We ran r²SCAN on Li2Cu2Mg2PH4Cl9 (space group P1) and found that its D_calc is 2.24 g cm⁻³, its decomposition energy (negative if stable) is 37 meV per atom and its E_coh is 3.18 eV atom⁻¹. When hafnium tungsten carbide (Hf3W4C7) (space group P63/mmc, No. 194) is calculated with r²SCAN, the D_calc is 14.51 g cm⁻³, the decomposition energy (negative if stable) is 35 meV per atom, the E_coh is 7.98 eV atom⁻¹ and the N(EF) is 0.08 per eV per atom. When CsSi6Ta24Te24 (space group P4/m, No. 83) is calculated with r2SCAN+rVV10, the D_calc is 8.13 g cm⁻³, the decomposition energy (negative if stable) is 7 meV per atom, the E_coh is 5.87 eV atom⁻¹ and the N(EF) is 0.12 per eV per atom. We ran r²SCAN on GdMgAlO4 (space group Pnma) and found that its D_calc is 6.22 g cm⁻³ and its E_coh is 6.20 eV atom⁻¹. We ran r2SCAN+U on barium tungsten oxide (BaW2O6) (space group C2/m, No. 12) and found that its D_calc is 7.08 g cm⁻³. We ran r²SCAN on LiLa4AlO8 (space group Cmmm) and found that its D_calc is 6.57 g cm⁻³, its decomposition energy (negative if stable) is 9 meV per atom and its E_coh is 6.59 eV atom⁻¹. When sodium molybdate (space group Fddd, No. 70) is calculated with r²SCAN, the D_calc is 3.27 g cm⁻³, the decomposition energy (negative if stable) is 37 meV per atom and the E_coh is 4.94 eV atom⁻¹. Measurements on Na2MoO4 (cubic, H1_1 type, Fd-3m) find a density of 3.6 g/cm³. When Hg2AlBr5 (space group P21) is calculated with r2SCAN+rVV10, the D_calc is 5.40 g cm⁻³, the decomposition energy (negative if stable) is 25 meV per atom and the E_coh is 2.44 eV atom⁻¹. We ran r2SCAN+U on nickel platinum oxide (NiPtO3) (space group R-3, No. 148) and found that its D_calc is 9.47 g cm⁻³ and its decomposition energy (negative if stable) is 10 meV per atom. We ran r²SCAN on GeN2Sr (space group Pbca, No. 61) (spin polarization neglected) and found that its D_calc is 5.35 g cm⁻³ and its E_coh is 4.49 eV atom⁻¹. When magnesium aluminum vanadium oxide (MgAl2V3O8) (space group R-3m, No. 166) is calculated with r²SCAN, the D_calc is 4.29 g cm⁻³, the decomposition energy (negative if stable) is 18 meV per atom and the E_coh is 6.16 eV atom⁻¹. We ran r²SCAN on Ge2Po2Sr5 (space group Cmce, No. 64) and found that its D_calc is 5.37 g cm⁻³, its decomposition energy (negative if stable) is -18 meV per atom and its E_coh is 3.52 eV atom⁻¹.